Computed values

defect complex of an oxygen vacancy and an added hydrogen atom near the a-SiO2/a-InGaZnO4 heterointerface (model 2), distance from interface 2 into the amorphous SiO2: 1.8 Å by DFT-HSE06 (remark: one site in one model; the passivant doesn't stay bonded at the defect; its depth differs with its charge) => net spin moment (charge state +3) 0.00 μB, length of the H atom's shortest bond, to O (charge state +3) 0.978 Å, intrinsic atomic orbital (IAO) charge of the H atom (charge state +3) 0.40 e
gaseous AlBr3(OMe2), name: tribromo(dimethyl ether)aluminium by binary-encounter-Bethe (BEB) theory on Hartree-Fock orbitals with an ωB97M-V threshold (remark: not checked against measurements) => electron-impact ionization rate coefficient (Maxwellian electrons, kT = 2 eV) 5.6e-16 m³/s, electron-impact ionization rate coefficient (Maxwellian electrons, kT = 3 eV) 4.8e-15 m³/s, electron-impact ionization rate coefficient (Maxwellian electrons, kT = 5 eV) 3.1e-14 m³/s, electron-impact ionization rate coefficient (Maxwellian electrons, kT = 10 eV) 1.6e-13 m³/s
CsCl-type LiAg in Pm-3m by DFT-r2SCAN => lattice constant a 3.144 Å; vs expt.: a = 3.174 Å (cubic)
amorphous mixed oxide of indium, gallium and zinc in the atomic proportions 2:2:1, Ga atom (bonded to 4 O; 3.50 Å from the defect) at interstitial H (charge -1; as a hydroxyl; nearest metals Zn at 2.4 Å, Zn at 2.5 Å, In at 2.8 Å, In at 2.9 Å and In at 2.9 Å) by DFT-r2SCAN (remark: such values missed their lab check; a learned potential made the glass; metals trap two of the electrons, and in HSE06 such forms are almost never as stable as charge +1; includes a lasting rearrangement of the glass) => quadrupole coupling C_Q of ⁷¹Ga -14.0 MHz, field-gradient asymmetry η 0.86
gaseous CF3CH=CHCF3, name: (E)-1,1,1,4,4,4-hexafluoro-2-butene by B2GP-PLYP-D3(BJ)//ωB97X-D3(BJ) => vertical ionization energy 12.02 eV, adiabatic ionization energy 11.54 eV, adiabatic electron affinity 0.45 eV
wz-GaN with a cation-site La concentration of 33.3%, (0001)-oriented film at 0% biaxial strain, single Ga32La16N48 special quasirandom structure by DFT-PBEsol (remark: the same calculation in r2SCAN+rVV10 missed its lab check) => optical permittivity perpendicular to c 7.60, optical permittivity along c 7.57
AlPd5I2 in I4/mmm, crystal structure from r2SCAN by r2SCAN+SOC (remark: without dispersion, so weakly bound layers or chains may lie too far apart) => ballistic conductance per area (across the (001) plane) 0.0611 ×10¹⁵ S/m², ballistic conductance per area (across the (100) plane) 0.186 ×10¹⁵ S/m², ballistic conductance per area (across the (110) plane) 0.229 ×10¹⁵ S/m², ballistic conductance per area (across the (101) plane) 0.183 ×10¹⁵ S/m², ballistic conductance per area (across the (111) plane) 0.227 ×10¹⁵ S/m²
Σ83 (735)[11-2] symmetric tilt grain boundary in diamond-cubic C by DFT-r2SCAN => radius of the largest interstitial hole, to the nearest nucleus 1.84 Å
Ga16Co3Y4 in P4/mmm, crystal structure from r2SCAN by r2SCAN+SOC + Boltzmann transport with a constant mean free path (remark: the same calculation in r2SCAN missed its lab check; so anisotropic that a polycrystal's value can lie far from the mean) => apparent carrier density from the size of the mean Hall coefficient at 295 K 0.550 ×10²² cm⁻³, Hall mobility at 295 K per nm of mean free path 2.83 cm²/(V s)
non-crystalline Ga-Zn oxide of metal composition Ga:Zn = 2:1, Zn atom (bonded to 4 O at 1.91 to 2.12 Å), defect-free, melt-quenched sample 1 by LAK on r2SCAN geometries (remark: such values missed their lab check; a learned potential made the glass) => quadrupole coupling C_Q of ⁶⁷Zn 24.7 MHz
PbHfO3 with the perovskite structure, R3c, stress-free, axes apc ≤ bpc ≤ cpc by DFT-PBEsol (remark: the same calculation in PBEsol on the r2SCAN+rVV10 structure missed its lab check) => optical permittivity along a 6.11, optical permittivity along b 6.11, optical permittivity along c 6.10
alpha-PbO2-type polymorph of TiO2 with 1 indium and 1 vanadium co-substituted for titanium in every 8 formula units, energetically preferred among sampled configurations, mechanically free by r2SCAN+rVV10 (remark: this method missed its lab check; these methods wrongly put other TiO2 phases below rutile; the α-PbO2-type cell's phonons weren't tested) => energy relative to the rutile phase -55.9 meV per formula unit
AlAs, hydrogen interstitial (H_i), lowest-energy configuration for each charge state by DFT-HSE06 (remark: not checked against measurements) => relaxation volume (charge +1, Fermi level at the valence band top) 10.6 Å³, relaxation volume (charge +1, Fermi level at the conduction band bottom) 7.3 Å³, slope of the formation energy with tensile biaxial strain in the (001) plane (charge +1, Fermi level at the valence band top) -53 meV/%, slope of the formation energy with tensile strain under uniaxial stress along [110] (charge +1, Fermi level at the valence band top, minimum over orientations) -37 meV/%, slope of the formation energy with tensile strain under uniaxial stress along [110] (charge +1, Fermi level at the valence band top, maximum over orientations) -15 meV/%
gas-phase F-loss channel [CrF3]⁺ → [CrF2]⁺ + F by ωB97M-V//ωB97X-D3(BJ) (remark: not checked against measurements) => dissociation energy at 0 K 2.88 eV
SiH(CF3) → SiH + CF3 (gas phase) by CCSD(T)//ωB97X-D3(BJ) (remark: not checked against measurements) => bond dissociation energy at 0 K 3.04 eV
an adlayer of CH3O on Hf/N-terminated HfN(100), 1.03 nm² cell by optB88-vdW//rev-vdW-DF2 (remark: not checked against measurements; the surface itself rearranges; the program warned about an electronic state; may be far too high, as forms that rebuild the surface were set aside) => mean formation energy per adsorbate (12.7 per nm², against CH4(g), H2O(g) and H2(g)) -0.06 eV
Rh(100) with one top-layer Rh atom replaced by Hf by rev-vdW-DF2 => height of Hf above the clean surface's top atoms 0.21 Å, displacement of Hf from the lattice site 0.21 Å, distance from Hf to the nearest Rh 2.73 Å, Bader charge of Hf 1.46 e, largest displacement of a host atom 0.03 Å
gas-phase reaction ScCl3 → ScCl2 + Cl by PBE0-D3(BJ) (remark: not checked against measurements) => bond dissociation enthalpy at 298 K 492.3 kJ/mol, reaction entropy at 298 K and 1 bar 135 J/(mol K)
GaAs(110), with one OH on each top Ga and one H on each top As, etch step *Ga + *OH + HI(g) → *Ga-I + H2O(g) (HI turning OH into H2O), 1.35 nm² cell by RPBE//r2SCAN+rVV10 (remark: not checked against measurements; the surface is metastable, as it has a lower form) => reaction energy (from the separated reactants to the separated products) -0.78 eV, reaction energy (from the separated reactants to the adsorbed products, before desorption) -0.95 eV, desorption energy of the gaseous product 0.16 eV
adsorbed methanol on the bare (111) surface of iridium, intact molecule, surface coverage 0.98 nm^-2 by rev-vdW-DF2 (remark: the same calculation in r2SCAN+rVV10 missed its lab check) => adsorption energy (negative if bound) -0.68 eV
Al at the Σ3 (110) twist grain boundary in bcc Mo, substituting for Mo, 1.19 solute atoms per nm² by DFT-r2SCAN (remark: the solute's site lies off the boundary plane) => shortest Al-Mo distance 2.70 Å, Bader charge of the Al solute 1.03 e, expansion normal to the boundary, relative to the clean one -0.01 Å
otherwise H-covered Si(001)-2×1, reaction SnCl2(g) → SnCl2* (addition to dangling bonds; the Sn atom bridges the two sites) at the two atoms of one dimer (bare Si and bare Si), 2.36 nm² cell by RPBE//r2SCAN+rVV10 (remark: not checked against measurements) => reaction energy (from the separated reactants to the product) -0.68 eV
amorphous Si3N4 with 4.3 NH2 and 4.3 NH per nm², Si atom (bonded to 2 H and 2 Cl, and to N of the surface) of intact adsorbed SiH2Cl2, coverage 0.86 per nm² by HSE06 ΔSCF on r2SCAN+rVV10 geometries (remark: not checked against measurements; one small patch, and a learned potential made the glass; the surface is metastable, as it has a lower form) => core-level Si 2p3/2 binding-energy shift (relative to Si bonded to 2 H and 2 Cl in gaseous SiH2Cl2) -2.91 eV
Al(C2H5)3 adsorbed on Al-terminated RuAl(100) precovered with 1.9 tmm per nm², 1.07 nm² cell, tmm: trimethylenemethane by r2SCAN+rVV10//rev-vdW-DF2 (remark: the same calculation in rev-vdW-DF2 missed its lab check on clean surfaces) => adsorption energy (negative if bound) -1.91 eV, change in adsorption energy from the clean surface (positive if weaker) -0.02 eV
adsorbed CH3CH(CH3)NH2 on Ni/Si-terminated NiSi(111) by optB88-vdW//rev-vdW-DF2 (remark: the same calculation in rev-vdW-DF2 missed its lab check) => adsorption energy (negative if bound) -1.59 eV, formation energy (against CH4(g), NH3(g) and H2(g)) 0.49 eV
reaction TiCpCl2* → TiCpCl* + Cl* on Si-terminated C49-TiSi2(021) (axes a < c < b) by harmonic transition-state theory on r2SCAN+rVV10//rev-vdW-DF2 (remark: the same calculation in rev-vdW-DF2 missed its lab check on barriers; the surface itself rearranges; a much lower path may exist) => log10 of the forward rate constant in s⁻¹ (200 °C) 2.7, log10 of the forward rate constant in s⁻¹ (300 °C) 4.6, log10 of the forward rate constant in s⁻¹ (400 °C) 5.9, log10 of the backward rate constant in s⁻¹ (300 °C, per site at unit coverages) 3.3
zinc-blende SiGe in F-43m, hydrogen–carbon defect pair (H_i–C_Si), an ordered alloy, charge 0, spin 1/2, about C3v symmetry, nucleus: Ge with 4 Si at 2.39 to 2.40 Å, 7.54 Å from the atom with the most spin, mean of 3 alike by DFT-HSE06 (remark: the isotropic part lacks core polarization) => principal ⁷³Ge hyperfine value (smallest in size) -3.02 MHz, principal ⁷³Ge hyperfine value (middle in size) -3.19 MHz, principal ⁷³Ge hyperfine value (largest in size) -3.97 MHz
o-HfO2 in Pca21, arsenic interstitial (As_i) by r2SCAN with HSE06 band edges (remark: a lower state may be missing; not converged with the cell's size; an unsure finite-size correction; the host's gap may be too narrow) => transition level above valence band (+5/+3) 1.76 eV, transition level below conduction band (+5/+3) 4.33 eV
polar orthorhombic Hf0.5Zr0.5O2 (space group 29) with cation-site Tm at 18.8% and compensating O vacancies on 4.69% of the O sublattice, no applied stress, one SQS realization with cell contents Hf13Zr13Tm6O61 by DFT-PBEsol (remark: not checked against measurements; the polar phase is strongly distorted) => lattice constant a 5.234 Å, lattice constant b 5.082 Å, lattice constant c 5.123 Å
ethylenediamine-promoted hydrolytic cleavage of the Si–N bond of SiF3-NHSiH3 (a cluster representing silicon nitride) in water, 3 extra explicit H2O, [etchant] = 1 M, associative alternative to the lowest pathway found by PBE0-D3(BJ)/SMD//B3LYP-D4 (remark: this method missed its lab check; rough, as a constrained structure stands in for a saddle; ωB97M-V's Si-N barriers are far below those from measured etch rates) => Gibbs energy barrier at 25 °C (largest rise from the reactants or any minimum reached first) 51.3 kJ/mol
LiNbO3-type TaLiO3, zirconium at the tantalum position (Zr_Ta) by r2SCAN with HSE06 band edges + a polaron self-interaction correction (remark: this method missed its lab check on levels) => zero phonon line (electron capture at charge 0) 4.40 eV, relaxation energy (electron capture at charge 0) 1.40 eV, mean phonon energy (electron capture at charge 0) 56 meV, lower bound on the Huang Rhys factor (electron capture at charge 0) 24.7, classical barrier to nonradiative capture (electron capture at charge 0) 1.62 eV, emission width at 300 K (electron capture at charge 0) 0.74 eV
the reaction AlH3Cl* → AlH2Cl* + H* on Al/Sc-terminated Al3Sc(111) by rev-vdW-DF2 (remark: this method missed its lab check; the saddle has no imaginary mode on a rigid slab; the saddle is mainly another motion than the bond's breaking) => activation barrier from the adsorbed reactant 0.00 eV